Calculated properties

Compound & Space group & Method & Result \\
\hline
CaAlGeO4F & C2/c & PBE0 & cell volume per atom 11.5 Å³/atom \\
Bi4 Cl4 S3 Se1 & Pm & r2SCAN+D3(BJ) & formation energy -0.82 eV atom⁻¹ \\